Simulation summary

Formula  System  Theory  Shortest bond from adsorbate O to surface La [Å]  Largest Δd(O-O) on adsorption [Å]
O<sub>2</sub> adsorbed on bare hexagonal La<sub>2</sub>O<sub>3</sub>(0001)  adsorbed as the whole molecule, 0.83 per square nanometre  r²SCAN+rVV10  3.01  0.000